{"formula": "MgIn5Sn4", "sg": "P4/mmm, #123", "case": "119Sn Mössbauer spectroscopy", "xc": "r2SCAN", "mean isomer shift against CaSnO3 or SnO2 [mm/s]": 2.79}